[LAK] InScSTe2, atomically thin sheet, under an in-plane biaxial strain of -1%: strain energy per atom = 2.521 meV/atom, avg. in-plane σ2D (tension > 0) = -1.175 N/m
[PBE+D3(BJ)] ReMo3Se8 (Imm2): mean atomic volume = 19.6 Å³ per atom
[r2SCAN+D3(BJ)] WSeTe (P-3m1), (0001) in-plane biaxial strain of +1%: perpendicular strain ε⊥ along the (0001) normal = -0.450 %
[r2SCAN+rVV10] SnI2 (Pnma): mean atomic volume = 39.9 Å³ per atom